First-principles data

MACE-MPA-0 (machine-learned potential) gives CaY5Ru4 (space group P4/mmm, no. 123) a C44 of 26.19 GPa, a ν (Hill average) of 0.273, a speed of sound (longitudinal, polycrystalline) of 4.271 km s⁻¹, a polycrystalline shear wave velocity of 2.386 km s⁻¹ and a Debye temperature Θ_D from the average sound velocity of 276.4 K. PET-OMat-S (machine-learned potential) gives Si4C3Sn (space group R3m) a C44 of 85.36 GPa, a ν (Hill average) of 0.231, a H_V (empirical estimate) of 13.26 GPa, a speed of sound (longitudinal, polycrystalline) of 7.963 km s⁻¹, a polycrystalline shear wave velocity of 4.712 km s⁻¹ and a Debye temperature Θ_D from the average sound velocity of 644.5 K. DFT (PBEsol) gives Sr2PtNiO6 (space group R-3, no. 148) a C44 of 55.15 GPa, a ν (Hill average) of 0.360, a speed of sound (longitudinal, polycrystalline) of 5.571 km s⁻¹, a polycrystalline shear wave velocity of 2.606 km s⁻¹ and a Debye temperature Θ_D from the average sound velocity of 386.4 K. PET-OMAD-S (machine-learned potential) predicts that Ru2AlSi (space group P4/mmm, no. 123) has a C44 of 106.0 GPa, a ν (Hill average) of 0.287, a speed of sound (longitudinal, polycrystalline) of 6.596 km s⁻¹, a polycrystalline shear wave velocity of 3.606 km s⁻¹ and a Debye temperature Θ_D from the average sound velocity of 514.0 K. PET-OMat-S (machine-learned potential) gives SrPdAgSi2 (space group I-4m2) a C44 of 47.08 GPa, a ν (Hill average) of 0.284, a speed of sound (longitudinal, polycrystalline) of 4.779 km s⁻¹, a polycrystalline shear wave velocity of 2.624 km s⁻¹ and a Debye temperature Θ_D from the average sound velocity of 323.5 K. Measurements on BN (cubic, F-43m) find a Poisson's ratio of 0.15. rev-vdW-DF2 predicts that BN (space group P-6m2, no. 187) has a C44 of 6.17 GPa and a ν (Hill average) of 0.221. PET-OMat-S (machine-learned potential) gives LaIrCoP2 (space group I-4m2) a C44 of 10.53 GPa and a ν (Hill average) of 0.384. PET-OMat-S (machine-learned potential) predicts that ordered GeS1.5Se0.25Te0.25 (space group R3m, no. 160) has a C44 of 20.22 GPa, a largest normal-mode wavenumber at the simulation cell's Brillouin-zone center of 316.6 cm-1, a ν (Hill average) of 0.286, a speed of sound (longitudinal, polycrystalline) of 4.210 km s⁻¹, a polycrystalline shear wave velocity of 2.304 km s⁻¹ and a Debye temperature Θ_D from the average sound velocity of 274.6 K.